Computed values

- Au5Ag2 (#15): PET-MAD-S 1.6 (machine-learned potential) lowest optical phonon at the zone centre (negative if imaginary) 43.54 cm⁻¹
- Ba4SrAu5 (P4/mmm): PET-MAD-S 1.6 (machine-learned potential) lowest optical phonon at the zone centre (negative if imaginary) 25.11 cm⁻¹
- SrMoNiP2 (I-4m2): GGA-PBEsol lowest optical phonon at the zone centre (negative if imaginary) 95.51 cm⁻¹
- HfMn4As2 (P42/mnm): MACE-MPA-0 (machine-learned potential) lowest optical phonon at the zone centre (negative if imaginary) 53.78 cm⁻¹